Calculated properties

| Compound | Space group | Theory | Remark | Electron mean free path in the a direction at 295 K, as the ρλ product over the electron-phonon resistivity [nm] | λc at 295 K, electron mean free path from (ρλ)_c/ρph,c [nm] | Current-weighted electron MFP along a at 295 K [nm] | Current-weighted electron mean free path along the c axis at 295 K [nm] |
|---|---|---|---|---|---|---|---|
| Cu₂LaSi₂ | I4/mmm | r²SCAN with spin–orbit coupling + Boltzmann transport | the same calculation in r2SCAN missed its lab check | 12.5 | 11.0 | 13.3 | 12.0 |